Calculated properties

Within DFT (r2SCAN), a neutral Y vacancy defect (Vac_{Y}) in Bi1 K2 S4 Y1 in P2/m (32-atom cell, from the pure elements) is found to have a defect formation energy of 10.28 eV.